First-principles data

Task: estimate the DFT-r2SCAN result for AcMnN2 (I-42d).
Answer: mass of N₂ liberated in step 1 per unit mass of starting material 4.5 %